DFT results

- tetragonal (P42/nmc) ZrO2 with Ba on 6.25% of the cation sites and compensating vacancies on 3.12% of the O sites, clamped to the polar phase's (111) plane at -2% biaxial strain, in its own lowest orientation, one quasi-random Zr30Ba2O62 cell: DFT (LDA) (remark: not checked against measurements; the tetragonal cell is distorted, and is tetragonal only on average) mean optical permittivity 5.49
- Ir(CH₂CHCH₂)* ⟶ Ir* + CH₂CHCH₂* dissociation on the mixed Al/Ir-terminated (110) facet of IrAl: harmonic transition-state theory on r2SCAN+rVV10//rev-vdW-DF2 (remark: the same calculation in rev-vdW-DF2 missed its lab check on barriers; DFT didn't follow the whole path) log10 of the forward rate constant in s⁻¹ (200 °C) -3.5, log10 of the forward rate constant in s⁻¹ (300 °C) -0.7, log10 of the forward rate constant in s⁻¹ (400 °C) 1.3, log10 of the backward rate constant in s⁻¹ (300 °C, per site at unit coverages) 5.1
- gas-phase dissociative ionization e⁻ + AlH(vinyl) → Al(vinyl)⁺ + H + 2 e⁻: PBE0-D3(BJ)//ωB97X-D3(BJ) (remark: not checked against measurements) thermochemical threshold energy at 0 K 9.69 eV
- Sb in place of one Si atom 0.4 Å below the Si-terminated NbSi2(10-12) surface: r2SCAN+rVV10 on rescaled rev-vdW-DF2 geometries (remark: the same calculation in rev-vdW-DF2 missed its lab check on pure metals) substitution energy (Sb taken from gaseous SbH3 minus 3/2 H2, Si returned to solid Si) -2.14 eV, segregation energy (from the like site 4.1 Å deep, negative if this site is favored) -2.14 eV
- gas-phase EI fragmentation SiClBr₃ + e⁻ → [SiClBr₂]⁺ + Br + 2e⁻: ωB97M-V//ωB97X-D3(BJ) (remark: not checked against measurements) thermochemical threshold energy at 0 K 11.40 eV
- monoclinic ZrO₂ (P2₁/c), substitutional Au impurity at the Zr site, most favourable atomic arrangement for each defect charge: DD-r2SCAN (remark: not checked against measurements) relaxation volume (charge +2, Fermi level at the valence band top) -0.8 Å³, relaxation volume (charge +2, Fermi level at the conduction band bottom) -0.2 Å³
- amorphous SiO₂ slab with an areal density of 4.1 OH per nm², etch step (*O)2Si(OH)2 + HCl(g) → (*O)SiCl(OH)2 + *OH (HCl breaking the Si-O back bond), one Si at the site coordinated before the step to O at 1.60, 1.63, 1.64 and 1.64 Å, 1.45 nm² simulation cell: RPBE//r2SCAN+rVV10 (remark: not checked against measurements; one patch of a glass that a learned potential made; one site of one small amorphous model; the surface is metastable, as it has a lower form) adsorption energy before reaction (negative if bound) 0.14 eV, reaction energy (from the separated reactants to the product) -0.02 eV, reaction energy (from the separated reactants to the product, at the best site found) 0.40 eV
- non-crystalline In–Ga–Zn oxide with [In]:[Ga]:[Zn] = 3:1:2, Zn atom (bonded to 4 O; 3.24 Å from the defect) at interstitial H (charge -1; as H on metal; nearest metals Ga at 1.6 Å, Zn at 2.1 Å, In at 3.1 Å, Zn at 3.2 Å and In at 3.3 Å): DFT (r2SCAN) (remark: not checked against measurements; a learned potential made the glass; usually not the lowest form at this charge; includes a lasting rearrangement of the glass; without the cell's charged background, about 0.2 eV higher per unit of positive charge; with the core hole its sign may differ) initial-state Zn 1s binding-energy shift (relative to its element's mean in the defect-free film) -0.31 eV, initial-state Zn 1s binding-energy shift (relative to the same atom without the defect) -0.23 eV
- clean W(110) surface, reaction [C4H7O]* + HfCl4 → Cl* + [C4H7O]HfCl3* at a full inhibitor layer of butanoic acid (bound by nPrCOOH → C4H7O* + O* + ½ H2; 4.0 per nm²), A = 1.48 nm², P = 10 Pa: transition-state theory on optB88-vdW//r2SCAN+rVV10 (remark: not checked against measurements; the product can fall back, so it assumes a further step that takes 1 s; with estimated vibrations) log10 of the net rate per site in s⁻¹, ignoring competing reactions (150 °C) -7.2, log10 of the net rate per site in s⁻¹, ignoring competing reactions (250 °C) -8.5, log10 of the net rate per site in s⁻¹, ignoring competing reactions (350 °C) -9.3
- Si₃N₄ layer on the (001) surface of silicon, Si atom (bonded to 1 H at 1.49 Å and 3 Si at 2.32 to 2.33 Å; bonded to the added H; 5.4 Å into the Si from the interface) at a Si vacancy with added 2 H (charge +1; spin moment 1 μB; 3.8 Å into the Si from the interface) in a stack: hybrid DFT (HSE06) (remark: one small model of the interface) intrinsic-atomic-orbital (IAO) charge of Si (ground state) 0.09 e
- an extra K atom in amorphous GeO2, Fermi level at mid-gap: HSE06 on r2SCAN geometries (remark: not checked against measurements; a learned potential made the glass) most stable charge state 1 e
- amorphous Ga-Zn oxide (Ga:Zn = 1:1), O atom (bonded to 2 Ga and 1 Zn; 3.85 Å from the defect) at an O vacancy holding two H (charge +2; as one H on metal and a hydroxyl; the missing O was bonded to 2 Ga and 1 Zn; nearest metals Ga at 1.7 Å, Ga at 2.1 Å, Zn at 2.2 Å, Zn at 3.3 Å and Zn at 3.5 Å): LAK on r2SCAN geometries (remark: such values missed their lab check; a learned potential made the glass) quadrupole coupling C_Q of ¹⁷O 4.64 MHz
- Σ7 (21-30)[0001] symmetric tilt grain boundary in AlB2-type TiB2: DFT (r2SCAN) (remark: not checked against measurements) work of separation 5.80 J/m²
- cuprite Cu₂O, O monovacancy, charge 0, atom: O with 4 Cu at 1.85 to 1.94 Å, 3.4 Å from the defect: PBEsol ΔSCF on r2SCAN geometries (remark: such values missed their lab check) core-level O 1s binding-energy shift (relative to the perfect crystal) -0.31 eV
- unsupported 8-cation-layer Hf₀.₅Zr₀.₅O₂ (-101) slab cleaved from the monoclinic P21/c phase, Hf/Zr in alternate layers, double-sided adsorption, 1 H₂O per side, cell area 35 Å²: one-shot HSE06 on r2SCAN+rVV10 orbitals and geometries (remark: not checked against measurements; sensitive to the arrangement of H; the k-mesh can miss a band edge) ionisation energy (mean of both faces) 7.72 eV, electron affinity (mean of both faces) 2.12 eV, computed band gap (counting any surface states) 5.60 eV
- first intermediate in the aqueous cleavage of the Si-O bond of Si(OH)F2-OSiH3 (a cluster model of SiO2) by water (helped by NH4⁺), 3 further explicit waters, etchant at 1 mol/L, associative path; at this point: adduct: ωB97M-V/SMD//B3LYP-D4 Si-O Wiberg bond order (bond to the leaving group) 0.70, intrinsic atomic orbital charge on the central Si 1.98 e, intrinsic atomic orbital charge on the leaving O -1.03 e